DFT-r2SCAN gives Be7HgPo6Te2 in #5 a volume per atom of 26.0 Å3/atom.
r²SCAN+rVV10 predicts that MgSi4C4O in P-3m1 has a volume per atom of 10.2 Å3/atom.
DFT-r2SCAN gives NbMo3C3 in #221 a volume per atom of 11.6 Å3/atom.
r²SCAN+rVV10 gives LaYO2(O2) in #11 a ΔEf of -3.23 eV per atom.
DFT-r2SCAN predicts that Ca7Pt3 in #186 has a density of 5.03 g/cm³, an energy relative to competing phases of 37 meV/atom, a crystal binding energy relative to isolated atoms of 3.90 eV per atom and an electronic DOS g(EF) of 0.50 per eV per atom.
DFT-HSE06 predicts that Cu5SbSiS7 in #1 has a calculated Eg of 0.57 eV.
DFT-r2SCAN predicts that a (001)-oriented HgTi2S4 surface in #10 (slab: large) has an adsorption energy E_ads of H at the r2SCAN level of 0.33 eV, a r²SCAN adsorption energy of OH of 0.46 eV and a r2SCAN adsorption energy of H relative to that of OH of -0.13 eV.
DFT-HSE06 predicts that Cd4Al6O13 in #45 has a calculated Eg of 3.15 eV.
r²SCAN, against HSE06's band edges gives Be replacing Al (BeAl) in ZnAlON in #29 an acceptor ionization energy of 1.37 eV and a distance of the deepest charge transition level from the closer band edge of 1.37 eV.
DFT-r2SCAN gives a (0001)-oriented Y3Ni2RhSb3 surface in #156 (spin-restricted) a surface formation energy of 1.40 J/m^2.
DFT-HSE06 gives Li3IrPd4Cd4In4 in P-43m a calculated Eg of 0.00 eV.
DFT-r2SCAN predicts that Sc4GeP2Se in P4/mmm has a net magnetic moment μ of 0.00 μ_B/atom.
DFT-r2SCAN predicts that Mg3Rh2F12 in #113 has a shear modulus μ of 28 GPa and an elastic modulus (E) of 76 GPa.
DFT-r2SCAN gives a (01-12)-oriented CaHf(BO3)2 surface in #148 an E_vac − E_VBM of 7.80 eV.
r²SCAN+rVV10 gives NbMo2O8 in #11 a density of 4.84 g/cm³, an energy relative to competing phases of 24 meV/atom, a crystal binding energy relative to isolated atoms of 6.13 eV per atom and an electronic DOS g(EF) of 0.12 per eV per atom.
DFT-r2SCAN predicts that RbCuAu4 in #65 has a volume per atom of 20.9 Å3/atom.
DFT-r2SCAN gives Ba2IrO4 in #139 a density of 8.19 g/cm³, an energy relative to competing phases of 14 meV/atom, a crystal binding energy relative to isolated atoms of 5.35 eV per atom and an electronic DOS g(EF) of 0.38 per eV per atom.
HSEsol gives Mg12Zn3GaSe16 in #160 a net magnetic moment μ of 0.00 μ_B/atom.
r²SCAN+rVV10 predicts that Mg3CdIn8S16 in P2/m has a density of 4.31 g/cm³, an energy relative to competing phases of 16 meV/atom and a crystal binding energy relative to isolated atoms of 3.74 eV per atom.
DFT-r2SCAN predicts that Cd2Zn2PSeSBr in P2221 has a density of 4.79 g/cm³ and a crystal binding energy relative to isolated atoms of 2.58 eV per atom.
r²SCAN+rVV10 gives GaAlS2 in R3m a bulk modulus of 36 GPa.
r²SCAN+rVV10 predicts that LiGaSe2 in P41212 has a density of 4.07 g/cm³, an energy relative to competing phases of 47 meV/atom and a crystal binding energy relative to isolated atoms of 3.51 eV per atom. In experiments on LiGaSe2 (Pna21), the density is 4.24 g/cm³ (single crystal, calculated from X-ray cell).
r²SCAN+rVV10 predicts that a (21-30)-oriented Mg3BSb3 surface in #176 has a surface formation energy of 0.40 J/m^2.
r²SCAN+rVV10 predicts that barium thiosilicate (Ba2SiS4) in #11 has a minimum energy separation to the next conduction band for states near the CBM of 0.11 eV, a m*e along the lightest axis of 0.76 m_0, a maximum directional electron effective mass of 1.30 m_0, an absolute CBM offset between spin channels of 0.00 eV, a vertical energy gap from the conduction band edge to the next band up of 0.48 eV and a minimum energy spacing between the highest and second-highest valence bands near the band edge of 0.00 eV.